Computed values

When a loss peak (mostly the antisymmetric deformation of CH3 bonded to Si) in the infrared difference spectrum (after less before, reacting groups only, field normal to the surface, 20 cm-1 line width) of the step O-SiMe3* + MoO2Cl2 → O-MoO2Cl* + SiMe3Cl (earlier: SiMe3(NMe2) binds at O-H and loses NMe2 as HNMe2) on α-cristobalite SiO2(101) slab bearing 4.9 single silanols (≡Si-OH) per square nanometer of surface (computational cell 1.6 nm² in area) is calculated with r2SCAN+rVV10 (remark: not checked against measurements; the product may have lower forms), the magnitude of the negative IR difference peak per cell, as the intensity of one line of equal height is 7.2 km/mol.
We ran rev-vdW-DF2 on the band of the Si-O stretch of OH bonded to Si (mixed with the bend of OH bonded to Si; motion of the slab's own bonds; the lower in wavenumber of 2 such; one mode per cell) at the reacting site after the step H2O(g) → OH* + H* (at the two atoms of one dimer (bare Si and bare Ge)) on otherwise H-covered Si(001)-2×1 (2.4 nm² cell) (remark: the product may have lower forms) and found that its harmonic vibrational frequency is 767 cm-1.
We ran r2SCAN-D4/SMD//B3LYP-D4 with 12 explicit outer waters on the complexation equilibrium [Pt(C2H4NO2)(H2O)2]⁺ + C2H4NO2⁻ ⇄ [Pt(C2H4NO2)2] + 2 H2O in water (ligand, in any protonation state: glycinate) (remark: the same calculation in ωB97M-V/SMD missed its lab check; the method's mean absolute error on like measurements is 2.9 log units) and found that its log₁₀ K_bind (25 °C) is 13.2.
When Pt_i in alpha-alumina (charge +4, atom: Pt with 6 O at 1.98 Å and 2 Al at 2.37 Å, part of the defect) is calculated with PBEsol ΔSCF on r2SCAN geometries (remark: such values missed their lab check, which had only other elements; metastable, as the same atoms form a lower defect), the Pt 4f core-level binding energy shift relative to substitutional Pt on the Al site in charge state +1 is 2.10 eV.
We ran PBEsol on HSE06 geometries on Al_Hf-Y_Zr in HZO (space group No. 7) (polar orthorhombic phase, Hf and Zr in alternate (001) planes, charge -1, spin 1/2, about C1 symmetry, nucleus: Zr with 7 O at 2.00 to 2.31 Å, 3.2 Å from the atom with the most spin) (remark: this charge is never the stable one) and found that its e²qQ/h (⁹¹Zr) is 45.4 MHz and its integrated spin magnetization in the atom's Voronoi volume is -0.003 electrons.
When a Ga atom (bonded to 5 O; 3.95 Å from the defect) at an O vacancy holding one H (charge +1; as H on metal; the missing O was bonded to 1 Ga and 3 Zn; nearest metals Zn at 1.9 Å, Zn at 1.9 Å, Ga at 2.0 Å, Zn at 2.4 Å and Zn at 3.7 Å) in amorphous gallium-zinc oxide (1:1 Ga:Zn) is calculated with r²SCAN (remark: not checked against measurements; a learned potential made the glass; without the cell's charged background, about 0.2 eV higher per unit of positive charge; with the core hole its sign may differ), the initial-state Ga 1s core-level binding energy shift relative to the Ga average in the defect-free film is -0.19 eV and the change in the atom's initial-state Ga 1s binding energy on introducing the defect is 0.15 eV.
When the reaction Hf(Me2amd)* + 3 F* → Hf vacancy + HfF3(Me2amd)(g) (Me2amd = N,N'-dimethylacetamidinate) at a top Hf atom (originally bonded to 6 F) on HfF4(-111) facet (periodic surface cell, 1.78 nm² in area) is calculated with RPBE//r2SCAN+rVV10 (remark: not checked against measurements), the etch product desorption energy is 1.27 eV.
When wurtzite CdS, space group P6₃mc (No. 186), doped with Ga at 2.78% of the Cd sites (5.5×10^20 cm^-3) (periodically repeated neutral impurity, at the pure host's r2SCAN+rVV10 lattice constants, SOC not included) is calculated with r²SCAN (remark: not checked against measurements), the doping-induced valence band edge shift (aligned at the host cores) is -0.035 eV, the spectral weight retained by the valence band edge is 94 %, the Ga character of the VBM is 0.1 %, the CBM energy of the doped crystal relative to the pristine CBM, after alignment at the host cores is -0.108 eV, the Bloch character retained by the conduction band edge is 96 % and the Ga contribution to the conduction band minimum is 3.8 %.
When a single Zr adatom on 1L-WS2 is calculated with r2SCAN+rVV10 (remark: this method missed its lab check on metal adatoms; the adatom is metastable, as it's lower once it enters or rearranges the surface), the adsorption energy relative to the free atom (negative = bound) is -2.210 eV.
When solid C4HF10Sb (SMILES FC(F)(F)[C](F)(F)[SbH][C](F)(F)C(F)(F)F) (molecular crystal in P21/c with Z = 4 in the primitive cell, ordered approximant of a disordered structure) is calculated with rev-vdW-DF2 (remark: this method missed its lab check on differences between like compounds; probably too high, as the crystal has no thermal expansion or disorder), the sublimation entropy ΔS_sub at 298 K and 1 bar is 200 J/(mol K).
We ran harmonic transition-state theory on RPBE//rev-vdW-DF2 on the reaction CH3OH* → CH2OH* + H* on Ru(10-15) precovered with 1.8 (EtCp) per nm² (1.69 nm² cell) and found that its log10 of the forward rate constant in s⁻¹ at 200 °C is 6.7, its log10 of the forward rate constant in s⁻¹ at 300 °C is 7.8, its log10 of the forward rate constant in s⁻¹ at 400 °C is 8.5 and its lg(k_rev/s⁻¹) at 300 °C, site-normalised, unit coverages is 3.8.
We ran optB88-vdW//rev-vdW-DF2 on the reaction Ti(cyclo[CCHCHCHCHCH])(C6H6)* → Ti(C6H6)* + cyclo[CCHCHCHCHCH]* on Si/Ti-terminated C54-TiSi2(131) (axes a < b < c) (remark: this method puts whole depositions too far uphill) and found that its reaction energy with each species adsorbed separately is -0.24 eV.
When one Cr atom on free-standing monolayer 1H-MoS2 with one S vacancy in the upper face, at 6% biaxial tension (where it lands from above) is calculated with r2SCAN+rVV10 (remark: this method missed its lab check), the z − z_mid, with z_mid the mid-plane of the sheet is 1.71 angstrom.
When Zr_Al in wurtzite aluminum nitride (space group No. 186) (charge 0, spin 1/2, about Cs symmetry, nucleus: Al with 4 N at 1.87 to 1.92 Å, 2.95 Å from the atom with the most spin, mean of 2 alike) is calculated with HSE06 (remark: the isotropic part lacks core polarization), the isotropic component of the aluminum-27 hyperfine interaction is 5.18 MHz and the axial part b of the aluminum-27 hyperfine interaction (A∥ = A_iso + 2b) is -0.58 MHz.
When the splitting of surface-bound SiH2I2 into adsorbed SiHI2 and one hydrogen adatom on the silicon-terminated (112) face of tetragonal WSi2 precovered with 14.5 fluorine atoms per square nanometer (slab area 1.24 × 10⁻¹⁴ cm² per cell) is calculated with harmonic transition-state theory on RPBE//rev-vdW-DF2 (remark: the surface itself rearranges; the layer rearranges into a lower form than its reference; the layer has a lower arrangement that the search missed; counts from the reactant's rearranged layer; may include a further rebuilding of the surface; only an estimate, as no saddle converged; the reactant is unbound in this method, so this means little), the log10 of the forward rate constant in s⁻¹ at 200 °C is -10.0, the log10 of the forward rate constant in s⁻¹ at 300 °C is -5.9 and the log10 of the forward rate constant in s⁻¹ at 400 °C is -3.1.
We ran HISS on F_C-V_C in 4H-silicon carbide (h and k C sites, moment 0 μB for q = +1 and 1 μB for q = 0, metastable structure for q = 0) (remark: it has rearranged away from the named sites) and found that its mass-weighted displacement ΔQ between charge states +1 and 0 is 1.32 amu^½ Å and its maximum ionic displacement between the +1 and 0 charge states is 0.12 angstrom.
We ran r²SCAN on a Ga atom (bonded to 4 O; 3.29 Å from the defect) at interstitial H (charge +1; as a hydroxyl; nearest metals Ga at 2.3 Å, Ga at 2.6 Å, In at 2.7 Å, Zn at 3.0 Å and Ga at 3.2 Å) in amorphous In-Ga-Zn-O (In:Ga:Zn = 1:4:1) (remark: not checked against measurements; a learned potential made the glass; without the cell's charged background, about 0.2 eV higher per unit of positive charge; with the core hole its sign may differ) and found that its initial-state Ga 1s core-level binding energy shift relative to the Ga average in the defect-free film is 0.19 eV and its change in the atom's initial-state Ga 1s binding energy on introducing the defect is 0.16 eV.
We ran r2SCAN molecular dynamics on the recoil ejection of HfF5 from the surface of rearranged form of amorphous HfO2 with F, then modified (added HF: 1.7 per nm²) (Hf at z_top − 1.84 Å (z_top = highest atom), HfF5 kicked as one unit along the outward normal with its shared ligands, bonded to the surface via 1 Hf-O and 4 F-Hf, A = 1.19 nm², T = 0 K, 10.25 eV recoil, single trajectory, fragment = kicked atoms + ligands that went with them − any that came off) (remark: may be off, as the trajectory didn't conserve energy well; a learned potential made the glass) and found that its peak force opposing the fragment's departure is 6.11 eV/Å and its elevation gain of the outgoing fragment where the pull-back force peaks is 0.60 angstrom.
We ran r²SCAN on an O atom (bonded to 1 In and 2 Ga; 3.14 Å from the defect) at an O vacancy with one H 2.7 Å away (charge -1; as H on metal; the missing O was bonded to 2 In and 1 Ga; the metals nearest to the vacant site are In at 1.5 Å, Ga at 1.7 Å, In at 2.9 Å, Zn at 3.2 Å and In at 3.3 Å) in amorphous In-Ga-Zn-O (In:Ga:Zn = 3:1:1) (remark: such values missed their lab check; a learned potential made the glass; metals trap two of the electrons, and in HSE06 such forms are almost never as stable as charge +1; includes a lasting rearrangement of the glass) and found that its nuclear quadrupole coupling constant C_Q of ¹⁷O is 4.76 MHz and its EFG tensor asymmetry is 0.27.
We ran B3LYP-D4/C-PCM with no outer waters on the aqueous [Ce(C3H6NO3)(H2O)6]²⁺ ion (capped square antiprismatic, doublet, ligand bound by 1 alcohol OH, 1 amine N and 1 carboxyl O, protonated at coordinated alcohol O; ligand, in any protonation state: L-serinate) and found that its O–H distance for the bond involving the most positive hydrogen atom is 0.971 angstrom, its zero-point energy correction is 638.9 kJ mol⁻¹ and its coordination number of cerium is 9.
When Y migration by the vacancy mechanism in VN (space group P-6m2) (on V's site, paired with a vacancy of V) is calculated with r²SCAN (remark: a structure wasn't relaxed in its final electronic state), the Bader charge on Y at the saddle point is 1.75 e, the μ(Y) at the transition state is 0.05 μ_B, the relaxation volume at the saddle point is 12.0 Å3, the nearest yttrium-nitrogen distance at the transition state is 2.16 angstrom and the nearest yttrium-vanadium distance at the transition state is 2.69 angstrom.
We ran HSE06 on B_Ga-Sc_Ga in hexagonal gallium nitride (charge +1, spin 1/2, about Cs symmetry, nucleus: N with 4 Ga at 1.93 to 1.96 Å, 2.98 Å from the atom with the most spin, mean of 2 alike) and found that its ¹⁴N principal hyperfine coupling constant (smallest in magnitude) is 1.33 MHz, its intermediate-magnitude principal value of the ¹⁴N hyperfine tensor is 1.34 MHz, its principal ¹⁴N hyperfine coupling constant of largest magnitude is 9.15 MHz and its core-polarization contribution to the ¹⁴N isotropic hyperfine coupling constant is -2.53 MHz.
When Cu diffusion along the coherent interface of Al(111) with Ti-terminated TiN(111) (commensurate 1:1 interface supercell, rotated 0°, TiN strained -5.6%/-5.6%) is calculated with RPBE (remark: the same calculation in r2SCAN missed its lab check; an idealized interface), the segregation energy, E_seg, with respect to the most stable bulk site in Al (negative for attraction) is 0.01 eV.
When the reaction AsH* → As* + H* (decomposition of an adsorbed fragment; the group's H moves to a surface Ge atom that is three or more bonds from its site) bridging neighbouring atoms of two dimers in one row (Ge and Ge) on otherwise clean Ge(001)-2×1 (2.56 nm² cell) is calculated with HSE06-D3(BJ)//r2SCAN+rVV10 (remark: not checked against measurements; other bonds change too; the surface rearranged as it relaxed), the energy of reaction is -0.30 eV.
When the ligand transfer F* + SiHCl(CH3)2 → Cl* + SiHF(CH3)2, which hands Cl to the added Zn atom (originally bonded to 5 F) on ZnF2(110) with a single ZnF2 unit added (periodic surface cell, 1.65 nm² in area) is calculated with RPBE//r2SCAN+rVV10 (remark: not checked against measurements; the product has a lower form), the energy of the separated products relative to the most strongly bound state found is 0.06 eV.
When the band of the rock of CH3 bonded to N (mixed with the antisymmetric N-C stretch of CH3 bonded to N; the 2nd highest in wavenumber of 3 such; 6 modes per cell) at the reacting site after the step Ti(NMe2)4 → Ti(NMe2)3* + NMe2* on bare Ir(111) (1.0 nm² cell) is calculated with r2SCAN+rVV10 (remark: such values missed their lab check in r2SCAN+rVV10; the product may have lower forms), the harmonic wave number of the lowest-energy mode in the band is 1129 cm-1 and the ω_harm (highest mode of the band) is 1147 cm-1.
When an O atom (of a hydroxyl; neighbours Ga at 2.03 Å (which has 5 O), In at 2.26 Å (6 O), Zn at 2.38 Å (5 O); H at 0.968 Å; 0.97 Å from the defect) at interstitial H (charge +1; as a hydroxyl; nearest metals Ga at 2.5 Å, Zn at 2.7 Å, Zn at 2.7 Å, In at 2.8 Å and Zn at 2.8 Å) in amorphous phase of InGaZnO4 (3 K/ps quench) is calculated with r2SCAN with a full core hole (remark: such values missed their lab check; a learned potential made the glass), the oxygen K-edge absorption threshold shift ΔE relative to the same atom in the absence of the defect is 1.12 eV and the O K-edge NEXAFS centroid shift referenced to the same atom without the defect is 0.45 eV.
When an O atom (bonded to 4 In; 3.13 Å from the defect) at an O vacancy (charge +2; the missing O was bonded to 3 In and 1 Ga; nearest metals In at 2.1 Å, Ga at 2.4 Å, In at 2.5 Å, In at 2.7 Å and Ga at 3.3 Å) in amorphous indium-gallium oxide (3:1 In:Ga) is calculated with LAK on r2SCAN geometries (remark: such values missed their lab check; a learned potential made the glass), the nuclear quadrupole coupling constant C_Q of ¹⁷O is -2.79 MHz.
We ran rev-vdW-DF2 on the band of the scissor of CH2 bonded to C and three Mo (one mode per cell) at the reacting site after the step ZnEt2 → ZnEt* + Et* on clean Mo(110) (computational cell 1.1 nm² in area) (remark: not checked against measurements; the product may have lower forms) and found that its infrared intensity per cell for polarization perpendicular to the surface is 0.9 km/mol.
We ran LC-ωPBE-D3(BJ)/SMD//B3LYP-D4 on the breaking of the Zr-O bond in a cluster model of ZrO2, Zr(OH)3-OZr(OH)3, on reaction with HF2⁻ in the aqueous phase (1 explicit waters added, 1 mol/L etchant, incoming group attaches to the metal first) (remark: this method missed its lab check; the change with temperature is unreliable; the metal has fewer neighbors than in many solids, so may react far more easily than its film; the metal may hold too few waters; with so few waters the barrier may be far off; ωB97M-V's barriers on metals are below measured ones; forms with a further bridge, which can be much lower, were left out) and found that its log10 k (Eyring, per bond, k in s⁻¹, 80 °C, 1 M etchant) is 4.3.
We ran HSE06 on r2SCAN geometries on InSb (F-43m) with C replacing 6.25% of the Sb atoms (9.0×10²⁰ cm⁻³) (periodically repeated neutral impurity, at the pure host's r2SCAN+rVV10 lattice constants, SOC not included) (remark: this method missed its lab check; the doped cell's gap is inverted) and found that its theoretical bandgap shift upon doping, measured between the host-like band edges is -0.370 eV.
We ran r2SCAN on HSE06 geometries on Os_Ti in antiferrodistortive strontium titanate (charge +2, spin 1, about C1 symmetry, nucleus: O with 1 Os at 1.96 Å, 1 Ti at 1.98 Å and 2 Sr at 2.74 to 2.75 Å, 1.96 Å from the atom with the most spin) (remark: some of the distortion may be the host's own; in a test radical the isotropic part was over 25% off the all-electron value) and found that its isotropic part of the ¹⁷O hyperfine tensor is -5.23 MHz and its axial component of the ¹⁷O hyperfine tensor, (A∥ − A_iso)/2 is 3.95 MHz.